First-principles data

PBE+D3(BJ) gives the rutile GeO2 (100) surface (slab thickness = 8.9 Å) (remark: doubtful: it includes the strain energy of another functional's geometry) a surface energy of 1.14 J/m2.
LDA gives the (11-20) surface of WC-type MoN in P-6m2 (4.3 Å film) (remark: doubtful: it includes the strain energy of another functional's geometry) a surface energy of 2.69 J/m2.
PBEsol predicts that the ZnSiCS (11-20) surface in R3m (slab thickness = 9.9 Å) has a surface energy of 0.91 J/m2.
PW91 gives the CuAl2 (001) surface in Immm (slab thickness = 12.4 Å) (remark: doubtful: it includes the strain energy of another functional's geometry) a surface energy of 0.91 J/m2.
PET-OMat-S (machine-learned potential) gives the (100) surface of MoGeSi in I4mm (6.6 Å film) a surface energy of 2.11 J/m2.
In the lab, Cr (bcc, Im-3m) shows a mean surface energy of 2.2 J/m². PBE predicts that the Cr (110) surface in Im-3m (slab thickness = 6.0 Å) (remark: doubtful) has a surface energy of 3.43 J/m2.
PBE gives the PtCoFe (100) surface in Imm2 (slab thickness = 6.6 Å) (remark: doubtful: it includes the strain energy of another functional's geometry) a surface energy of 2.07 J/m2.
MS2 predicts that the AlGa2As3 (010) surface in Imm2 (slab thickness = 18.1 Å) (remark: doubtful: it includes the strain energy of another functional's geometry) has a surface energy of 0.71 J/m2.
PBEsol predicts that the (001) surface of Fe2N in Pbcn (7.1 Å film) (remark: doubtful: it includes the strain energy of another functional's geometry) has a surface energy of 2.17 J/m2.
PBE predicts that the Re2Y (10-10) surface in P6_3/mmc (slab thickness = 9.4 Å) has a surface energy of 1.98 J/m2.
PBEsol predicts that the ordered Al0.5In0.25Ga0.25Te0.75Se0.25 (010) surface in Immm (slab thickness = 5.8 Å) has a surface energy of 0.22 J/m2.
PBEsol gives the SnPbSeTe (11-20) surface in R3m (slab thickness = 8.8 Å) a surface energy of 0.32 J/m2.